First-principles data

Q: What does r2SCAN+rVV10 give for the added Zr atom (originally bonded to 6 F) carrying 3 NH2 (the surface has 3 F fewer) on β-ZrF4(100) bearing one additional ZrF4 unit (1.54 nm² supercell) (remark: a state may be metastable)?
A: The Bader charge of the Zr atom is 2.70 e, the total Bader charge of the ligands is -1.62 e, the outward displacement of the Zr atom is 0.20 Å, the length of the Zr atom's shortest bond to the surface is 2.13 Å and the number of the Zr atom's remaining bonds to the surface is 2.

Task: estimate the r2SCAN+rVV10 result for a top Zr atom (originally bonded to 6 F; already out on the surface, 6.4 Å from its lattice site) carrying 3 Br (the surface has 3 F fewer) on m-ZrO2(-111) fluorinated to 18.0 F per nm² (surface: rebuilt, cell area: 1.33 nm²) (remark: the surface has many rebuilt forms, and lower ones may exist; the surface is metastable, as it has a lower form).
Answer: Bader charge of the Zr atom 2.44 e, total Bader charge of the ligands -1.63 e, outward displacement of the Zr atom 0.02 Å, length of the Zr atom's shortest bond to the surface 2.20 Å and number of the Zr atom's remaining bonds to the surface 3